DFT results

We ran r2SCAN meta-GGA on In5As3S3 in Cm and found that its bulk modulus is 37 GPa.
We ran r2SCAN+rVV10 on the potassium copper vanadium selenide KCu2VSe4 in Ama2 and found that its bulk modulus is 28 GPa.
We ran r2SCAN+U on SrNi2P2O8 in P-1 and found that its bulk modulus is 90 GPa.
When Sb4Se2S in R-3m is calculated with r2SCAN+D4, the bulk modulus is 32 GPa.
When the barium lanthanum zinc oxide BaLa2ZnO5 in I4/mcm is calculated with r2SCAN meta-GGA, the bulk modulus is 118 GPa.
When SbAsTeSe2 in R3m is calculated with r2SCAN+rVV10, the bulk modulus is 36 GPa.
We ran r2SCAN+rVV10 on β-Ni2ThP2 and found that its bulk modulus is 172 GPa.
When nickel selenate (NiSeO4) in Cmcm is calculated with r2SCAN meta-GGA, the bulk modulus is 86 GPa.
When LiCa4In3 in Im-3m is calculated with r2SCAN meta-GGA, the bulk modulus is 34 GPa.
We ran r2SCAN+rVV10 on rock salt sodium bromide in Fm-3m and found that its bulk modulus is 24 GPa. Experimentally, NaBr (Fm-3m) has a bulk modulus of 19.9 GPa (298 K).
When the lead chromium oxide Pb3CrO6 in Cmc21 is calculated with DFT (PBEsol), the bulk modulus is 46 GPa.
When monoclinic fergusonite lutetium niobate is calculated with r2SCAN meta-GGA, the bulk modulus is 162 GPa.